Task: estimate the r2SCAN meta-GGA result for GdAu2 (I4/mmm, tetragonal).
Answer: mean atoms-in-molecules (AIM) charge on Gd 1.68 e and mean atoms-in-molecules (AIM) charge on Au -0.84 e